With r2SCAN, we obtain for MgCd2As2 [I41/acd, no. 142] a formation energy of -0.38 eV per atom.

With HSE06, we obtain for ordered Sr0.5Ca0.5TaO2N [P21, no. 4] a formation energy of -2.48 eV per atom.

With r²SCAN+U, we obtain for K2Ba2FeNb3O12 [R3m] a formation energy of -2.88 eV per atom.

With r²SCAN+rVV10, we obtain for NaBeSb [P63/mmc, no. 194] a formation energy of -0.29 eV per atom.

With r2SCAN, we obtain for FeRuSi2 [Fm-3m] a formation energy of -0.39 eV per atom.

Calculations on CsZnInAs2 [Pnma, no. 62] with HSE06+D3 yield a formation energy of -0.47 eV per atom.

With r2SCAN, we obtain for BaYb3O4 [R-3m, no. 166] a formation energy of -3.03 eV per atom.

With HSEsol, we obtain for MgZn4Be3Te8 [P-4, no. 81] a formation energy of -0.58 eV per atom.

Calculations on AcAuO2 [R-3m] with r²SCANh yield a formation energy of -2.35 eV per atom.

Calculations on bismuth telluride [P-3m1, no. 164] with r²SCAN+rVV10 yield a formation energy of -0.27 eV per atom. When Bi2Te3 (R-3m) is measured, the formation enthalpy is -77.4 kJ/mol, or -0.16 eV/atom (298 K).

Calculations on FeCoP2 [P21/c] with r2SCAN yield a formation energy of -0.47 eV per atom.

Calculations on ReAlSi [P4/nmm, no. 129] with r2SCAN yield a formation energy of -0.52 eV per atom.

Calculations on Be16BC7 [R-3m] with r2SCAN yield a formation energy of -0.23 eV per atom.

With PBEsol, we obtain for In6Sn5 [I4/mmm, no. 139] a formation energy of 0.01 eV per atom.

With r²SCAN+D4, we obtain for Bi2As2O5S [P-1] a formation energy of -1.17 eV per atom.

Calculations on Ir2Ga3 [Pbcn, no. 60] with r2SCAN yield a formation energy of -0.44 eV per atom.

With r2SCAN, we obtain for La3CI6 [P-1, no. 2] a formation energy of -1.56 eV per atom.

With r2SCAN, we obtain for half-Heusler TiPdSn a formation energy of -0.64 eV per atom.

With HSE06, we obtain for IrSiS [P21/c, no. 14] a formation energy of -0.78 eV per atom.

With r²SCAN+U, we obtain for TiGeVO6 [P-421m, no. 113] a formation energy of -2.55 eV per atom.

With r2SCAN, we obtain for La2AlI3 [P-3m1, no. 164] a formation energy of -1.41 eV per atom.

With r2SCAN, we obtain for CoNi4Zn2Si8 [C2/m, no. 12] a formation energy of -0.35 eV per atom.

Calculations on Al2V2S5 [R3m] with r²SCAN+rVV10 yield a formation energy of -1.28 eV per atom.

Calculations on Ni2GaGe [Pmm2] (no spin) with r2SCAN yield a formation energy of -0.29 eV per atom.